Cd2O8Zr3 (C2/m, no. 12); LDA; calculated E_g (direct) 3.267 eV
BCuTi (R3m, no. 160); RPA@r2SCAN; ΔH_f -0.4 eV atom⁻¹
AgFe2SbTe4 (C2, no. 5); PBEsol; density of states N(E) averaged over approximately E_F ± 0.4 eV 0.951 states/eV per atom; electron spin polarization in an energy window around E_F -46.92 %; largest single-site spin moment (m_max) 2.578 Bohr magnetons; energy difference ΔE with respect to the I-42m ordered configuration -10.08 meV atom⁻¹
Ti3ZrRu4 (C2/m), on the lattice of Hf3ZrRu4; r²SCAN; avg. NN distance r_NN 2.745 angstrom; average nearest-neighbor distance at the 8-coordinate Ti site 2.794 angstrom